Computed values

## Cs2PbBr4 in C2/m, -1% biaxial strain in the (010) plane
r²SCAN results
unit-cell parameter a: 13.87 Å
unit cell dimension b: 4.673 Å
unit-cell edge length c: 9.506 Å
crystal density: 4.705 g/cc
nearest-neighbor distance averaged over all atoms: 3.212 Å
minimum first-shell distance around Pb: 3.011 Å

## SrAcGaO₄ in No. 107
PBEsol results
softest optical mode frequency at q = 0 (negative if unstable): 93.96 1/cm
average high-frequency dielectric constant: 4.482
zero-frequency electronic refractive index (directional average): 2.117
extraordinary minus ordinary refractive index: 0.014

## V₂MoMn in No. 123
r²SCAN results
density of states within about 0.4 eV of the Fermi energy: 0.631 states/eV per atom
highest Gamma-point phonon wavenumber of the calculated cell: 345.9 1/cm

## Cd₂ZnSeTe₂ in No. 36
r²SCAN results
average volume per atom: 31 A^3/atom

## SiSSe in Ima2, +2% biaxial strain in the (010) plane, other dimensions held
r2SCAN+D3(BJ) results
strain energy: 4.076 meV per atom
average in-plane stress (tensile positive): 1.211 GPa

## L12 Mn3Ge in Pm-3m, +2% biaxial strain in the (001) plane
PBEsol results
softest optical mode frequency at q = 0 (negative if unstable): 185.3 1/cm

## CaHg₃F₈ in No. 221
r²SCAN results
electron effective mass: 0.42 m_e

## Ta₄Au in No. 87
PBEsol results
density of states within about 0.2 eV of the Fermi energy: 0.854 states/eV per atom